When K2MgMo2O8·2H2O [P-1] is calculated with DFT-r2SCAN, the magnetic moment is 0.00 μB/atom.
When Ba13Ni2Zn4 [Immm] is calculated with DFT-r2SCAN, the magnetic moment is 0.14 μB/atom.
We ran DFT-PBE on orthorhombic I<sub>3</sub>Lu<sub>2</sub>S<sub>2</sub>Tl [Imm2] and found that its magnetic moment is 0.00 μB/atom.
When trigonal CuH<sub>6</sub>LaSr [P3m1] is calculated with r2SCANh, the magnetic moment is 0.00 μB/atom.
When Sr2OI3 [C2/m] is calculated with r2SCAN+rVV10, the magnetic moment is 0.00 μB/atom.
When orthorhombic Sc<sub>2</sub>Sn [Pnma] is calculated with DFT-r2SCAN (remark: the magnetic order is undecided), the magnetic moment is 0.05 μB/atom.
When LiOs2B [P63/mmc] is calculated with DFT-r2SCAN, the magnetic moment is 0.15 μB/atom.
When trigonal CsMo<sub>2</sub>O<sub>8</sub>Sc [P-3m1] is calculated with r2SCAN+U, the magnetic moment is 0.00 μB/atom.
We ran r2SCAN+rVV10 on orthorhombic GeS<sub>4</sub>Si [I222] and found that its magnetic moment is 0.00 μB/atom.
We ran DFT-r2SCAN on tetragonal Al<sub>2</sub>S<sub>4</sub>Zn [I-42m] and found that its magnetic moment is 0.00 μB/atom.
When orthorhombic ClGaS [Pmn2<sub>1</sub>] is calculated with DFT-PBE, the magnetic moment is 0.00 μB/atom.
We ran DFT-r2SCAN on tetragonal BaH<sub>6</sub>La<sub>2</sub> [I4/mmm] and found that its magnetic moment is 0.06 μB/atom.
When rhombohedral GeI<sub>6</sub>Ti [R-3] is calculated with rev-vdW-DF2, the magnetic moment is 0.00 μB/atom.
When tetragonal Bi<sub>2</sub>CaCs<sub>2</sub>Sr [P-4m2] is calculated with r2SCAN+rVV10, the magnetic moment is 0.00 μB/atom.
We ran r2SCAN+D4 on triclinic O<sub>5</sub>TeW [P-1] and found that its magnetic moment is 0.00 μB/atom.
When rhombohedral Ag<sub>3</sub>As<sub>2</sub>K<sub>3</sub> [R-3m] is calculated with DFT-PBE, the magnetic moment is 0.00 μB/atom.